DFT results

Nb5VAl2 (space group I4/mmm)
functional: DFT-HSE06
longitudinal sound speed in the polycrystalline material: 5.680 km/s
speed of sound (shear waves, polycrystal): 2.574 km/s
elastic Debye temperature θD: 337.9 K

Be2Zn3SSe4 (space group R3m, rhombohedral)
functional: DFT-r2SCAN
remark: without LO-TO splitting
maximum zone-center phonon frequency (no LO-TO splitting): 549 cm-1

TiMo2Ru (space group F-43m), at 9 GPa
functional: DFT-PBEsol
minimum optical phonon frequency ω_min at the Γ point (imaginary modes negative): 201.9 cm-1

Y2Ni2Si (space group Immm, orthorhombic)
functional: rev-vdW-DF2
remark: doubtful: it includes the strain energy of another functional's geometry
enthalpy of formation: -0.68 eV atom⁻¹

BeZnS2 (space group P-4m2)
functional: DFT-r2SCAN
enthalpy of formation: -1.07 eV atom⁻¹

NbVW (space group P-3m1, trigonal)
functional: DFT-PBEsol
mean density of states in a window of roughly ±0.4 eV centred on EF: 1.078 states/eV per atom
Hill shear modulus: 50.35 GPa
VRH Young's modulus: 140.8 GPa
elastic modulus C11: 294.2 GPa
elastic modulus C12: 189.1 GPa
elastic modulus C13: 203.1 GPa

Sn2GeSi5 (space group Pm)
functional: PET-MAD-S 1.6 (machine-learned potential)
incompressibility: 68 GPa

MgSn4Se5 (space group C2/m, monoclinic)
functional: DFT-HSE06
average volume per atom: 26.2 A^3/atom

YInO2S (space group P4mm, tetragonal)
functional: DFT-PBEsol
n∞ (orientational average): 2.264

Zn2Y2Cu2As3P (space group Cm), +1% biaxial strain in the (001) plane
functional: r2SCANh+SOC
average volume per atom: 19.2 A^3/atom

InAlTe2 (space group R-3m, rhombohedral)
functional: DFT-PBEsol
enthalpy of formation: -0.29 eV atom⁻¹

MgHgSe2 (space group P-4m2, tetragonal), +3.6% biaxial strain in the (001) plane
functional: PET-OMat-S (machine-learned potential)
remark: without LO-TO splitting
maximum zone-center phonon frequency (no LO-TO splitting): 258 cm-1

FeMn2Pt2Ni4 (space group Immm, orthorhombic)
functional: DFT-r2SCAN
remark: not the ground state; doubtful
incompressibility: 182 GPa

ZrIr (space group Cmcm, orthorhombic)
functional: PET-OMat-S (machine-learned potential)
enthalpy of formation: -0.82 eV atom⁻¹

VFeO3 (space group R3, rhombohedral)
functional: DFT-r2SCAN
calculated band gap Eg: 0.00 eV

Cs2MoOBr5 (space group I4mm, tetragonal), +1.5% biaxial strain in the (001) plane
functional: DFT-HSE06
remark: without LO-TO splitting
maximum zone-center phonon frequency (no LO-TO splitting): 1023 cm-1

Ba6Se3TeS2 (space group C2/m, monoclinic), -2% biaxial strain in the (001) plane
functional: DFT-r2SCAN
largest Se–ligand distance in the first coordination shell: 3.345 Å
strain perpendicular to the (001) plane: 1.300 %

CsAlSe3 (space group Cc, monoclinic)
functional: AM05
average volume per atom: 34.1 A^3/atom

B2 CoGa (space group Pm-3m, cubic), +4.5% shear strain between [001] and [110]
functional: DFT-HSE06
remark: without LO-TO splitting
maximum zone-center phonon frequency (no LO-TO splitting): 271 cm-1

ZnIn2SiN4 (space group I-42m, tetragonal)
functional: M06
calculated minimum direct energy gap: 2.864 eV

RuIr2Cu (space group P4/mmm)
functional: HSEsol
remark: without LO-TO splitting
maximum zone-center phonon frequency (no LO-TO splitting): 258 cm-1

AuAg (space group Fd-3m, cubic)
functional: TM
remark: doubtful: it includes the strain energy of another functional's geometry
enthalpy of formation: -0.04 eV atom⁻¹
lab value: Ag0.5Au0.5 (alloy, Fm-3m): formation enthalpy -0.95 kcal/mol, or -0.0412 eV/atom (solid solution)

Cu2HgSnSe2Te2 (space group Fmm2, orthorhombic), +1% uniaxial strain along [010], other dimensions held
functional: DFT-r2SCAN
mean nearest-neighbour distance: 2.541 Å
shortest Cu–X distance (X in the first shell): 2.455 Å
largest Cu–ligand distance in the first coordination shell: 2.571 Å

LaFeF6 (space group Fm-3m, cubic)
functional: DFT-r2SCAN
remark: without LO-TO splitting
maximum zone-center phonon frequency (no LO-TO splitting): 607 cm-1